[DFT-r2SCAN] wurtzite silicon carbide, biaxially strained by -1.5% in the (11-20) plane: strain energy Es = 8.696 meV atom⁻¹, average in-plane normal stress (+ tensile, − compressive) = -9.070 GPa
[SevenNet-l3i5 (machine-learned potential)] Cs2ZrBr5I (space group I4mm), +0.8% biaxial strain in the (100) plane: strain energy Es = 0.256 meV atom⁻¹, average in-plane normal stress (+ tensile, − compressive) = 0.124 GPa
[r2SCAN+rVV10] Sc2AlN3 (space group C2/m), +2.25% shear strain between [010] and [100]: strain energy Es = 2.377 meV atom⁻¹, τ_shear = 3.268 GPa
[DFT (LDA)] tetragonal zircon bismuth vanadate (space group I4_1/amd), biaxially strained by -1.6% in the (001) plane: strain energy Es = 4.815 meV atom⁻¹, average in-plane normal stress (+ tensile, − compressive) = -3.543 GPa
[DFT-PBEsol] Sb2SO6 (space group C2/c), -0.75% biaxial strain in the (010) plane: strain energy Es = 0.339 meV atom⁻¹, average in-plane normal stress (+ tensile, − compressive) = -0.550 GPa
[DFT-r2SCAN] alpha-V2O5 (space group Pmmn), +3% biaxial strain in the (100) plane, other dimensions held: strain energy Es = 10.40 meV atom⁻¹, average in-plane normal stress (+ tensile, − compressive) = 4.011 GPa
[optB88-vdW] Al6P2AsSb3 (space group P3m1), +3% biaxial strain in the (11-20) plane, other dimensions held: strain energy Es = 20.02 meV atom⁻¹, average in-plane normal stress (+ tensile, − compressive) = 3.947 GPa
[PET-OMat-S (machine-learned potential)] Ca2La4CoNi3 (space group Cm), +2% (001) biaxial strain, out-of-plane dimension fixed: strain energy Es = 5.639 meV atom⁻¹, average in-plane normal stress (+ tensile, − compressive) = 1.608 GPa
[DFT (LDA)] Ag2CdGeSe3Te (space group Cm), biaxially strained by +0.8% in the (010) plane: strain energy Es = 0.821 meV atom⁻¹, average in-plane normal stress (+ tensile, − compressive) = 0.654 GPa
[PBEsol+D3(BJ)] Ba2BeN2 (space group I4/mmm), +0.75% [100] uniaxial strain: strain energy Es = 0.298 meV atom⁻¹, uniaxial stress (tension positive) = 0.665 GPa
[DFT-r2SCAN] BiGaO3 (space group Cm), +2% (001) biaxial strain, out-of-plane dimension fixed: strain energy Es = 7.903 meV atom⁻¹, average in-plane normal stress (+ tensile, − compressive) = 4.926 GPa
[r2SCAN+D3(BJ)+SOC] Ba4BiAsO8 (space group Cmmm), -1.5% [100] uniaxial strain: strain energy Es = 1.602 meV atom⁻¹, uniaxial stress (tension positive) = -2.082 GPa
[DFT (LDA)] CdSnZn2Te4 (space group I-4), -1.5% [001] uniaxial strain: strain energy Es = 0.366 meV atom⁻¹, uniaxial stress (tension positive) = -0.234 GPa
[DFT-r2SCAN] Y2C3N6 (space group C2/m), biaxially strained by -1.2% in the (001) plane: strain energy Es = 2.036 meV atom⁻¹, average in-plane normal stress (+ tensile, − compressive) = -2.174 GPa
[PET-MAD-S 1.6 (machine-learned potential)] magnesium carbonate (MgCO3) (space group P321), under uniaxial strain of +2% in the [0001] direction, other dimensions fixed: strain energy Es = 1.905 meV atom⁻¹, uniaxial stress (tension positive) = 3.196 GPa
[DFT-r2SCAN] Sc4TiO8 (space group C2/m), biaxially strained by -0.75% in the (010) plane: strain energy Es = 1.175 meV atom⁻¹, average in-plane normal stress (+ tensile, − compressive) = -2.067 GPa
[PET-MAD-S 1.6 (machine-learned potential)] HfSnO4 (space group Cmmm), biaxially strained by -0.75% in the (100) plane: strain energy Es = 2.429 meV atom⁻¹, average in-plane normal stress (+ tensile, − compressive) = -4.228 GPa
[DFT-PBEsol] Ga2Se2Te (space group I4_1md), biaxially strained by +3% in the (100) plane: strain energy Es = 7.905 meV atom⁻¹, average in-plane normal stress (+ tensile, − compressive) = 1.443 GPa
[DFT (LDA)] 4H-tin disulfide, biaxially strained by +1.5% in the (0001) plane: strain energy Es = 4.346 meV atom⁻¹, average in-plane normal stress (+ tensile, − compressive) = 2.082 GPa
[PET-OMat-S (machine-learned potential)] Al5N2P2As (space group R3m), under uniaxial strain of -3% in the [1-100] direction, other dimensions fixed: strain energy Es = 6.944 meV atom⁻¹, uniaxial stress (tension positive) = -4.523 GPa
[DFT-r2SCAN] In5As3SO2 (space group Pmm2), under uniaxial strain of +1.6% in the [100] direction, other dimensions fixed: strain energy Es = 2.044 meV atom⁻¹, uniaxial stress (tension positive) = 1.540 GPa
[optB88-vdW] wurtzite cadmium telluride (space group P6_3mc), +1% [0001] uniaxial strain: strain energy Es = 0.561 meV atom⁻¹, uniaxial stress (tension positive) = 0.491 GPa
[DFT-r2SCAN] KSnH (space group Ama2), -3% biaxial strain in the (001) plane, other dimensions held: strain energy Es = 7.829 meV atom⁻¹, average in-plane normal stress (+ tensile, − compressive) = -1.620 GPa
[EAM (force field)] MgZrNi2 (space group Fm-3m), +1.5% shear deformation between [001] and [110]: strain energy Es = 0.768 meV atom⁻¹, τ_shear = 1.026 GPa